DFT results

r2SCAN predicts that PdNiAs (#62) has a Ni 3d orbital occupancy per atom of 8.8, an occupied Ni 3d band center relative to the Fermi level of -2.13 eV, a Pd 4d orbital occupancy per atom of 9.2, an occupied Pd 4d band center relative to the Fermi level of -3.08 eV, an As 4s orbital occupancy per atom of 1.7 and an occupied As 4s band center relative to the Fermi level of -11.98 eV.
r²SCAN+rVV10 gives Pt$_{4}$SrBa$_{2}$Sb$_{3}$ (#115) a Sb 5p orbital occupancy per atom of 3.8 and an occupied Sb 5p band center relative to the Fermi level of -3.56 eV.
r2SCAN predicts that GaCuNiCa$_{2}$ (#44) has a Ni 3d orbital occupancy per atom of 9.0, an occupied Ni 3d band center relative to the Fermi level of -1.61 eV, a Cu 3d orbital occupancy per atom of 9.8, an occupied Cu 3d band center relative to the Fermi level of -3.25 eV, a Ga 4s orbital occupancy per atom of 1.5 and an occupied Ga 4s band center relative to the Fermi level of -6.47 eV.
r2SCAN gives Cu$_{2}$RhFe (#119) a Fe 3d orbital occupancy per atom of 6.5, an occupied Fe 3d band center relative to the Fermi level of -3.55 eV, a Rh 4d orbital occupancy per atom of 8.6, an occupied Rh 4d band center relative to the Fermi level of -2.71 eV, a Cu 3d orbital occupancy per atom of 9.7 and an occupied Cu 3d band center relative to the Fermi level of -3.07 eV.
r²SCAN+rVV10 predicts that RbBa4P3O (I4/mcm) has a Rb 4p orbital occupancy per atom of 6.0, a mean energy of the filled rubidium 4p states measured from the valence band edge of -12.21 eV, a Ba 5p orbital occupancy per atom of 5.9, a mean energy of the filled barium 5p states measured from the valence band edge of -13.23 eV, a P 3p orbital occupancy per atom of 4.5 and a mean energy of the filled phosphorus 3p states measured from the valence band edge of -1.56 eV.
r2SCAN gives YGeSi (#63) an Y 4d orbital occupancy per atom of 2.2, an occupied Y 4d band center relative to the Fermi level of -2.26 eV, a Ge 4s orbital occupancy per atom of 1.4, an occupied Ge 4s band center relative to the Fermi level of -7.90 eV, a Ge 4p orbital occupancy per atom of 2.7 and an occupied Ge 4p band center relative to the Fermi level of -2.39 eV.
r2SCAN predicts that Ga$_{2}$YLa$_{2}$ (#127) has a La 5d orbital occupancy per atom of 2.2, an occupied La 5d band center relative to the Fermi level of -1.17 eV, a La 4f orbital occupancy per atom of 0.1, an occupied La 4f band center relative to the Fermi level of -0.67 eV, an Y 4d orbital occupancy per atom of 1.7 and an occupied Y 4d band center relative to the Fermi level of -1.11 eV.
r2SCAN predicts that SnCoSc (#189) has a Sn 5p orbital occupancy per atom of 3.1 and an occupied Sn 5p band center relative to the Fermi level of -3.10 eV.
r2SCAN predicts that AlCuFeTi (#216) has a Ti 3d orbital occupancy per atom of 3.0, an occupied Ti 3d band center relative to the Fermi level of -1.96 eV, a Fe 3d orbital occupancy per atom of 7.0, an occupied Fe 3d band center relative to the Fermi level of -1.72 eV, a Cu 3d orbital occupancy per atom of 9.6 and an occupied Cu 3d band center relative to the Fermi level of -3.86 eV.
r²SCAN+rVV10 predicts that Mo2TeSeS2 (P3m1, No. 156) has a Se 4p orbital occupancy per atom of 4.2, an occupied Se 4p band center relative to the Fermi level of -3.97 eV, a S 3p orbital occupancy per atom of 4.3 and an occupied S 3p band center relative to the Fermi level of -4.47 eV.
r2SCAN predicts that Fe$_{2}$Y$_{2}$Si$_{2}$B (#12) has an Y 4d orbital occupancy per atom of 2.1, an occupied Y 4d band center relative to the Fermi level of -2.70 eV, a Fe 3d orbital occupancy per atom of 6.9, an occupied Fe 3d band center relative to the Fermi level of -2.13 eV, a Si 3p orbital occupancy per atom of 3.0 and an occupied Si 3p band center relative to the Fermi level of -3.08 eV.
r2SCAN predicts that InNbFe$_{2}$ (#123) has an In 5p orbital occupancy per atom of 2.6 and an occupied In 5p band center relative to the Fermi level of -3.32 eV.
r²SCAN+rVV10 gives HgTl$_{2}$RbBr$_{5}$ (#140) a Rb 4p orbital occupancy per atom of 6.0, a mean energy of the filled rubidium 4p states measured from the valence band edge of -9.78 eV, a Tl 6s orbital occupancy per atom of 1.9, a mean energy of the filled thallium 6s states measured from the valence band edge of -3.64 eV, a Tl 6p orbital occupancy per atom of 0.9 and a Hg 5d orbital occupancy per atom of 10.
r2SCAN predicts that AlRuNiY$_{2}$ (#44) has an Y 4d orbital occupancy per atom of 2.0, an occupied Y 4d band center relative to the Fermi level of -2.23 eV, a Ni 3d orbital occupancy per atom of 8.9, an occupied Ni 3d band center relative to the Fermi level of -1.93 eV, a Ru 4d orbital occupancy per atom of 7.6 and an occupied Ru 4d band center relative to the Fermi level of -2.05 eV.
r²SCAN+rVV10 gives AcCa$_{2}$NaS$_{4}$ (#10) an Ac 6d orbital occupancy per atom of 1.9, an Ac 5f orbital occupancy per atom of 0.5, a mean energy of the filled actinium 5f states measured from the valence band edge of -2.30 eV, a S 3p orbital occupancy per atom of 5.1 and a mean energy of the filled sulfur 3p states measured from the valence band edge of -1.36 eV.
r2SCAN predicts that InNi$_{2}$La$_{2}$ (#55) has a La 5d orbital occupancy per atom of 2.3, an occupied La 5d band center relative to the Fermi level of -2.12 eV, a La 4f orbital occupancy per atom of 0.2, an occupied La 4f band center relative to the Fermi level of -1.42 eV, a Ni 3d orbital occupancy per atom of 8.9 and an occupied Ni 3d band center relative to the Fermi level of -1.72 eV.
r²SCAN+rVV10 predicts that C$_{18}$H$_{15}$N$_{5}$O (#2) has a C 2p orbital occupancy per atom of 2.7, a mean energy of the filled carbon 2p states measured from the valence band edge of -5.24 eV, a H 1s orbital occupancy per atom of 0.6, a mean energy of the filled hydrogen 1s states measured from the valence band edge of -6.32 eV, an O 2p orbital occupancy per atom of 5.1 and a mean energy of the filled oxygen 2p states measured from the valence band edge of -3.68 eV.
r2SCAN predicts that La2Pt3AgSn4 (P-4m2) has an Ag 4d orbital occupancy per atom of 9.7, an occupied Ag 4d band center relative to the Fermi level of -5.33 eV, a Sn 5s orbital occupancy per atom of 1.4, an occupied Sn 5s band center relative to the Fermi level of -7.90 eV, a Sn 5p orbital occupancy per atom of 2.8 and an occupied Sn 5p band center relative to the Fermi level of -3.24 eV.
r²SCAN+rVV10 gives C$_{22}$H$_{30}$N$_{12}$O$_{8}$Zn (#2) a Zn 3d orbital occupancy per atom of 10, a mean energy of the filled zinc 3d states measured from the valence band edge of -4.09 eV, a C 2p orbital occupancy per atom of 2.7, a mean energy of the filled carbon 2p states measured from the valence band edge of -5.23 eV, an O 2p orbital occupancy per atom of 4.9 and a mean energy of the filled oxygen 2p states measured from the valence band edge of -3.64 eV.
r²SCAN+rVV10 predicts that Ta$_{2}$Te$_{2}$Se (#12) has a Se 4p orbital occupancy per atom of 4.4 and an occupied Se 4p band center relative to the Fermi level of -3.57 eV.
r2SCAN predicts that Sn$_{4}$Ca$_{3}$Sr$_{2}$ (#14) has a Sn 5s orbital occupancy per atom of 1.7, an occupied Sn 5s band center relative to the Fermi level of -6.77 eV, a Sn 5p orbital occupancy per atom of 3.8 and an occupied Sn 5p band center relative to the Fermi level of -1.33 eV.
r2SCAN predicts that Pb5(PO4)3I (P63/m) has an O 2p orbital occupancy per atom of 5.0, a mean energy of the filled oxygen 2p states measured from the valence band edge of -3.72 eV, an I 5p orbital occupancy per atom of 5.2 and a mean energy of the filled iodine 5p states measured from the valence band edge of -1.67 eV.
r²SCAN+U gives Sr$_{6}$MnInB$_{6}$O$_{18}$ (#2) a Mn 3d orbital occupancy per atom of 4.9, a mean energy of the filled manganese 3d states measured from the valence band edge of -3.87 eV, an In 5s orbital occupancy per atom of 0.5, a mean energy of the filled indium 5s states measured from the valence band edge of -6.31 eV, an In 5p orbital occupancy per atom of 0.7 and a mean energy of the filled indium 5p states measured from the valence band edge of -4.88 eV.
r²SCAN+U predicts that Rb2CoO4 (Pnma) has a Rb 4p orbital occupancy per atom of 6.0, a mean energy of the filled rubidium 4p states measured from the valence band edge of -9.47 eV, a Co 3d orbital occupancy per atom of 6.7, a mean energy of the filled cobalt 3d states measured from the valence band edge of -5.25 eV, an O 2p orbital occupancy per atom of 4.8 and a mean energy of the filled oxygen 2p states measured from the valence band edge of -2.76 eV.
r²SCAN+rVV10 gives LiTl2SnBr5 (Cmc21) a Tl 6s orbital occupancy per atom of 2.0, a mean energy of the filled thallium 6s states measured from the valence band edge of -3.61 eV, a Tl 6p orbital occupancy per atom of 0.8, a Sn 5s orbital occupancy per atom of 1.9, a mean energy of the filled tin 5s states measured from the valence band edge of -4.94 eV and a Sn 5p orbital occupancy per atom of 1.5.
r2SCAN gives Cs$_{2}$C$_{2}$O$_{4}$ (#14) a Cs 5p orbital occupancy per atom of 6.0, a mean energy of the filled cesium 5p states measured from the valence band edge of -6.95 eV, a C 2p orbital occupancy per atom of 1.9, a mean energy of the filled carbon 2p states measured from the valence band edge of -6.46 eV, an O 2p orbital occupancy per atom of 4.8 and a mean energy of the filled oxygen 2p states measured from the valence band edge of -3.13 eV.
r2SCAN gives Cs$_{2}$Mo$_{3}$O$_{12}$Te (#173) a Cs 5p orbital occupancy per atom of 6.0, a mean energy of the filled cesium 5p states measured from the valence band edge of -5.93 eV, a Mo 4d orbital occupancy per atom of 3.4, a mean energy of the filled molybdenum 4d states measured from the valence band edge of -3.94 eV, a Te 5s orbital occupancy per atom of 1.3 and a mean energy of the filled tellurium 5s states measured from the valence band edge of -7.32 eV.
r2SCAN predicts that GaAu$_{8}$Ge$_{2}$ (#10) has a Ge 4s orbital occupancy per atom of 1.7, an occupied Ge 4s band center relative to the Fermi level of -8.50 eV, a Ge 4p orbital occupancy per atom of 2.8 and an occupied Ge 4p band center relative to the Fermi level of -4.06 eV.
r²SCAN+U predicts that NiCuP$_{2}$O$_{7}$ (#2) has an O 2p orbital occupancy per atom of 5.1 and a mean energy of the filled oxygen 2p states measured from the valence band edge of -3.28 eV.
r2SCAN gives Pt3AgZn6 (P21/m) a Pt 5d orbital occupancy per atom of 9.4, an occupied Pt 5d band center relative to the Fermi level of -3.51 eV, an Ag 4d orbital occupancy per atom of 9.8, an occupied Ag 4d band center relative to the Fermi level of -5.48 eV, a Zn 3d orbital occupancy per atom of 10 and an occupied Zn 3d band center relative to the Fermi level of -7.71 eV.
r2SCAN predicts that Zr$_{2}$MoO$_{12}$P$_{2}$ (#60) has an O 2p orbital occupancy per atom of 4.9 and a mean energy of the filled oxygen 2p states measured from the valence band edge of -2.46 eV.
r²SCAN+rVV10 gives C$_{16}$H$_{16}$O$_{2}$S (#2) a S 3p orbital occupancy per atom of 3.9 and a mean energy of the filled sulfur 3p states measured from the valence band edge of -2.67 eV.